derived from perturbation theory for the dielectric response (r²SCAN) predicts that Pb2 Se4 Si1 (Pnma) has a maximum principal refractive index n_max of 3.15 and an average Pb BEC of 3.91 e. derived from perturbation theory for the dielectric response (r²SCAN) predicts that alpha-vanadia (Pmmn) has a maximum principal refractive index n_max of 2.48 and a maximum principal-axis Born charge Z* for V of 6.79 e. derived from perturbation theory for the dielectric response (r²SCAN) predicts that S6 Ti2 Zr1 (R-3) has a maximum principal refractive index n_max of 3.86 and a maximum principal-axis Born charge Z* for Zr of 7.47 e. derived from perturbation theory for the dielectric response (r²SCAN) gives As1 Sr1 Tl1 (Pnma) a maximum principal refractive index n_max of 3.82 and an average Tl BEC of 1.09 e. derived from perturbation theory for the dielectric response (r²SCAN) gives Pt1 Ra4 Se3 (P4/mmm) a maximum principal refractive index n_max of 2.45 and an average Pt BEC of -2.27 e. derived from perturbation theory for the dielectric response (r²SCAN) gives Sc1 Se2 Tl1 (R-3m) a maximum principal refractive index n_max of 3.11 and a maximum principal-axis Born charge Z* for Sc of 4.43 e. derived from perturbation theory for the dielectric response (r²SCAN) gives Ba4 Pt1 Se3 (Pm-3m) a maximum principal refractive index n_max of 2.40 and an average Pt BEC of -2.35 e. derived from perturbation theory for the dielectric response (r²SCAN) predicts that MoO₃·H₂O (P2₁/c) has a maximum principal refractive index n_max of 2.29 and a maximum principal-axis Born charge Z* for Mo of 8.74 e. derived from perturbation theory for the dielectric response (r²SCAN) predicts that niobium(V) chloride (I4/m) has a maximum principal refractive index n_max of 2.14 and a maximum principal-axis Born charge Z* for Nb of 7.78 e. derived from perturbation theory for the dielectric response (r²SCAN) predicts that zirconium(II) bromide (P6₃/mmc) has a maximum principal refractive index n_max of 3.50 and a maximum principal-axis Born charge Z* for Zr of 1.02 e. derived from perturbation theory for the dielectric response (r²SCAN) gives Ag1 In1 S4 Sn2 (C2/m) a maximum principal refractive index n_max of 3.44 and an average In BEC of 4.11 e. derived from perturbation theory for the dielectric response (r²SCAN) predicts that cadmium hexafluorozirconate (R-3) has a maximum principal refractive index n_max of 1.54 and a maximum principal-axis Born charge Z* for Zr of 4.86 e. derived from perturbation theory for the dielectric response (r²SCAN) gives Cl2 I3 Sc1 (C2/m) a maximum principal refractive index n_max of 2.74 and a maximum principal-axis Born charge Z* for Sc of 5.56 e. derived from perturbation theory for the dielectric response (r²SCAN) predicts that tungsten(VI) oxytetrabromide (I4) has a maximum principal refractive index n_max of 2.54 and a maximum principal-axis Born charge Z* for W of 7.50 e. derived from perturbation theory for the dielectric response (r²SCAN) gives Bi1 Pb1 Se4 Y1 (P2/m) a maximum principal refractive index n_max of 3.78 and an average Pb BEC of 5.62 e. derived from perturbation theory for the dielectric response (r²SCAN) predicts that Au1 Ge1 Sc2 Te5 (P2/m) has a maximum principal refractive index n_max of 4.13 and an average Ge BEC of 4.43 e.